Computed values

## tetragonal YAu2Ge2 in I4/mmm, at 3 GPa
HSEsol results
mean density of states in a window of roughly ±0.2 eV centred on EF: 0.168 states/eV per atom